First-principles data

Formula  Case  Method  Remark  NQCC C_Q for Ga-71 [MHz]
amorphous Ga-Zn oxide (Ga:Zn = 5:1)  Ga atom (bonded to 5 O at 1.88 to 2.05 Å), defect-free, quenched sample 7  LAK on r2SCAN geometries  such values missed their lab check; a learned potential made the glass  18.8
amorphous gallium zinc oxide with an atomic Ga:Zn ratio of 1:1  Ga atom (bonded to 4 O at 1.83 to 1.85 Å), quenched structure 8, no defects  LAK on r2SCAN geometries  such values missed their lab check; a learned potential made the glass  -8.2
amorphous indium gallium oxide with an atomic In:Ga ratio of 1:5  Ga atom (bonded to 4 O at 1.85 to 1.88 Å) (the higher in coupling of 2 such), quenched structure 5, no defects  LAK on r2SCAN geometries  such values missed their lab check; a learned potential made the glass  12.6
amorphous mixed oxide of indium, gallium and zinc in the atomic proportions 1:4:1  Ga atom (bonded to 4 O; 3.37 Å from the defect) at an O vacancy (charge +2; the missing O was bonded to 2 Ga and 1 Zn; nearest metals Ga at 1.9 Å, Zn at 2.1 Å, Ga at 2.6 Å, Ga at 3.4 Å and Ga at 3.4 Å)  HSE06 on r2SCAN geometries  such values missed their lab check; a learned potential made the glass; includes a lasting rearrangement of the glass; the sign means little, as η is near 1  10.5